{"compound": "IrMn", "space_group": "P4/mmm", "method": "DFT-LDA", "electronic density of states near the Fermi level (within about 0.2 eV) [states/eV per atom]": 1.104, "average vF [10⁵ m/s]": 4.553, "spin polarisation in the vicinity of the Fermi level [%]": 0.62, "largest local spin magnetic moment μ_spin [μB]": 0.802}